Calculated properties

Task: estimate the r2SCAN on HSE06 geometries result for Cl on C's site next to a vacancy of Si in 4H-SiC (P63mc) (4H polytype, charge 0, spin 1/2, on the hexagonal site of C and the quasi-cubic site of Si, about C1 symmetry, nucleus: C with 3 Si at 1.83 to 1.84 Å, with the most spin) (remark: in a test radical the isotropic part was over 25% off the all-electron value).
Answer: isotropic ¹³C hyperfine coupling a 135 MHz and axial ¹³C hyperfine coupling b (A∥ = a + 2b) 55.2 MHz

Q: What does r2SCAN on HSE06 geometries give for interstitial C next to interstitial C in C (Fd-3m) (charge -1, spin 1/2, about C1 symmetry, nucleus: C with 4 C at 1.53 to 1.55 Å, 2.4 Å from the atom with the most spin) (remark: in a test radical the isotropic part was over 25% off the all-electron value)?
A: The isotropic ¹³C hyperfine coupling a is 33.2 MHz and the axial ¹³C hyperfine coupling b (A∥ = a + 2b) is 1.77 MHz.